| compound | space group | case | functional | remark | result |
|---|---|---|---|---|---|
| Ag4Bi3InS8 | R-3m | n-type carriers | r²SCAN+SOC | The undoped crystal's own electrons and holes change the coefficient by 10 μV/K or more up to 10²⁰ per cm³ at 300 K, up to 10²⁰ at 600 K and up to 10²⁰ at 900 K, and the second set's often at heavier doping and lower temperature too. Those values, of which some even have their sign reversed, hang on the overlap, and on giving electrons and holes the same relaxation time. r2SCAN can close a real gap. HSE06 gives these bands a gap of 0.06 eV | thermopower S with 1e+18 carriers/cm³ at 600 K 50 μV/K; thermopower S with 1e+19 carriers/cm³ at 600 K 45 μV/K; thermopower S with 1e+20 carriers/cm³ at 600 K -10 μV/K |
| BeP2 | P4_12_12 | p-type transport | HSE06+SOC | - | thermopower S with 1e+18 carriers/cm³ at 600 K 633 μV/K; thermopower S with 1e+19 carriers/cm³ at 600 K 435 μV/K; thermopower S with 1e+20 carriers/cm³ at 600 K 245 μV/K; thermopower S with 1e+21 carriers/cm³ at 600 K 101 μV/K |